| formula | space group | theory | result |
|---|---|---|---|
| Ti2ZrVN2 | Amm2 | DFT-r2SCAN | volume 13 Å³ per atom |
| anti-CdI2-type Ti2O | - | DFT-PBE | density of states within about 0.2 eV of the Fermi level 0.365 states/eV per atom; mean Fermi velocity 3.655 10⁵ m/s |